Simulation summary

Q: What does transition-state theory with Eckart tunneling on ωB97M-V//ωB97X-D3(BJ) (ωB97X-V for some structures) give for the gas-phase reaction MoO2Br2 + Si(OH)3(Si(OH)3) → MoO2(Si(OH)3)Br + SiBr(OH)3 (second reactant: a molecular model of an oxygen vacancy, which is an Si-Si bond; surface modeled: silica) (remark: not checked against measurements; another of the model's groups binds in the highest saddle, which may lie too low; a far lower saddle may exist; another path may be far faster)?
A: The log10 rate constant (cm3 molecule-1 s-1, 100 °C, high-P limit) is -29.1, the log10 rate constant (cm3 molecule-1 s-1, 200 °C, high-P limit) is -26.7, the log10 rate constant (cm3 molecule-1 s-1, 300 °C, high-P limit) is -25.0 and the log10 rate constant (cm3 molecule-1 s-1, 400 °C, high-P limit) is -23.8.

Q: What does transition-state theory with Eckart tunneling on PW6B95-D3(BJ)//ωB97X-D3(BJ) give for the gas-phase insertion pathway from Si(CH₃)₄ + SiF₂ to CH₃Si(CH₃)₂SiF₂CH₃ (remark: the same calculation in ωB97M-V missed its lab check on rates; may be far slower at low pressure)?
A: The log10 rate constant (cm3 molecule-1 s-1, 100 °C, high-P limit) is -32.4, the log10 rate constant (cm3 molecule-1 s-1, 200 °C, high-P limit) is -28.7, the log10 rate constant (cm3 molecule-1 s-1, 300 °C, high-P limit) is -26.2 and the log10 rate constant (cm3 molecule-1 s-1, 400 °C, high-P limit) is -24.4.

Task: estimate the GGA-PBEsol result for the band of the O-H stretch of hydrogen-bonded OH bonded to Hf (one mode per cell) at the reacting site after the step O-Hf(C5H5)2Cl* + H2O → O-Hf(C5H5)2(OH)* + HCl (earlier: HfCp2Cl2 binds at O-H and loses Cl as HCl) on (101) surface of α-cristobalite SiO₂ with 4.9 Q³ silanols/nm² (cell area 1.6 nm²) (remark: not checked against measurements; another conformer than in r2SCAN+rVV10; the product may have lower forms).
Answer: IR intensity per cell with the field normal to the surface 40 km/mol

Task: estimate the r²SCAN result for an O atom (bonded to 2 In, 1 Ga and 1 Zn; 3.94 Å from the defect) at an O vacancy holding one H (charge -1; as H on metal; the missing O was bonded to 2 In, 1 Ga and 1 Zn; nearest metals Ga at 1.9 Å, Zn at 2.1 Å, In at 2.2 Å, In at 2.4 Å and In at 3.6 Å) in amorphous In-Ga-Zn oxide (In:Ga:Zn = 3:2:1) (remark: not checked against measurements; a learned potential made the glass; it may ionize in a larger cell; metals trap two of the electrons, and in HSE06 such forms are almost never as stable as charge +1; without the cell's charged background, about 0.2 eV higher per unit of positive charge; with the core hole its sign may differ).
Answer: O 1s binding energy shift without final-state effects, relative to the O average in the defect-free film 0.21 eV and initial-state chemical shift of the O 1s XPS binding energy from the same atom's defect-free value -0.01 eV

Task: estimate the GGA-PBEsol result for Si substituting for Ta at the (10-11) twin boundary in WC-type TaN (one solute atom per 0.90 nm²) (remark: not checked against measurements).
Answer: change in ideal work of separation per segregant atom, Rice-Wang thermodynamic model, segregant remaining at its as-fractured site (negative if embrittling) -1.99 eV

Q: What does HSE give for an As interstitial defect (Asᵢ) in ZnMgSe₂ [P4̄m2, No. 115] (ordered phase of the alloy) (remark: a lower state may be missing; the host's gap may be too narrow; this method missed its lab check)?
A: The E(+/0) - E_VBM is 1.65 eV, the donor ionization energy (+/0) is 1.29 eV, the acceptor ionization energy (0/-) is 1.99 eV and the E_CBM - E(0/-) is 0.95 eV.

Q: What does r²SCAN give for Nb migration by the vacancy mechanism in RuAl [Pm-3m] (starting from Nb on Ru's site and a vacancy of Ru, whose lowest pair has Nb moved to Al's site, rich limits set by the pure elements or spontaneous vacancies, ignoring other compounds) (remark: this method missed its lab check; an upper bound; diffusion in real samples may be far faster)?
A: The Q with thermal equilibrium vacancies (Ru-rich limit) is 3.87 eV and the Q with thermal equilibrium vacancies (Al-rich limit) is 2.45 eV.

Q: What does r²SCAN give for an O atom (bonded to 3 In and 1 Ga; 3.16 Å from the defect) at an O vacancy (charge +2; the missing O was bonded to 2 In and 1 Ga; nearest metals In at 2.3 Å, In at 2.4 Å, Ga at 3.3 Å, In at 3.4 Å and In at 3.6 Å) in amorphous InGaO_x (In/Ga = 1/1) (remark: not checked against measurements; a learned potential made the glass; without the cell's charged background, about 0.2 eV higher per unit of positive charge; with the core hole its sign may differ)?
A: The O 1s binding energy shift without final-state effects, relative to the O average in the defect-free film is 0.65 eV and the initial-state chemical shift of the O 1s XPS binding energy from the same atom's defect-free value is 0.02 eV.

Task: estimate the r2SCAN on HSE06 geometries result for a Ni-on-Zr substitution (Ni_Zr) in m-ZrO₂ (charge 0, spin 1, about C1 symmetry, nucleus: O with 1 Ni at 2.18 Å and 2 Zr at 2.25 to 2.28 Å, 2.18 Å from the atom with the most spin) (remark: a lower, rearranged state exists; in a test radical the isotropic part was over 25% off the all-electron value).
Answer: isotropic hyperfine interaction with the oxygen-17 nucleus -74.0 MHz and ¹⁷O dipolar hyperfine coupling T (A∥ = a_iso + 2T) -59.1 MHz

Q: What does r²SCAN give for Sc on Si's site in NiSi2 [Fm-3m] (rich limits set by the pure elements or spontaneous vacancies, ignoring other compounds) (remark: not checked against measurements)?
A: The solution energy of Sc under Ni-rich conditions, relative to bulk Sc is -0.85 eV and the solution energy of Sc under Si-rich conditions, relative to bulk Sc is -0.68 eV.

Q: What does HSE give for a vacant Al site close to the coherent, pseudomorphic Al₀.₂₅Ga₀.₇₅N/GaN(0001) interface (1.0-Å depth in Al₀.₂₅Ga₀.₇₅N relative to interface 2, where Al₀.₂₅Ga₀.₇₅N meets the (0001̄) N-face of GaN, 4 bonds to N) (remark: one site in one model; this method missed its lab check)?
A: The vertical trap level above E_V of GaN, charge state -2 → -3 is 2.87 eV, the ionic relaxation energy in charge state -3 after a vertical transition from charge state -2 is 0.70 eV, the vertical trap level above E_V of GaN, charge state -3 → -2 is 1.61 eV, the ionic relaxation energy in charge state -2 after a vertical transition from charge state -3 is 0.56 eV and the mass-weighted structural difference between the equilibrium geometries in charge states -2 and -3 is 1.8 amu^½ Å.

Task: estimate the r2SCAN+rVV10 result for initially clean Al(100) after adsorption of 3.1 I atoms per nm² (1.27 nm² surface cell) (remark: a rebuilt layer, which a real surface needn't reach).
Answer: mean net atomic charge (Bader) before modification, surface Al that gains 1 added I neighbours 0.00 e, ⟨q_Bader⟩ after modification, surface Al coordinated by 1 added I 0.24 e, pre-modification average Al–Al back-bond distance (bonds that remain unbroken) at surface Al sites that bind 1 added I 2.841 Å and ⟨d(Al–Al)⟩ of the intact back bonds after modification for surface Al bonded to 1 of the added I atoms 2.807 Å